Calculated properties

With rev-vdW-DF2, we obtain for Rh(CH2CHCH2)(CH2CHCH) on the (211) surface of rhodium a shortest adsorbate-surface Rh-Rh bond length of 2.63 angstrom, a d_min(C–Rh), adsorbate C to surface Rh of 2.08 angstrom, a d_min(H–Rh), adsorbate H to surface Rh of 1.96 angstrom, a r_max(Rh–C), adsorbate-internal bonds of 2.24 angstrom, a r_max(C–C), adsorbate-internal bonds of 1.47 angstrom and a carbon–hydrogen bond length in the adsorbate of 1.14 angstrom.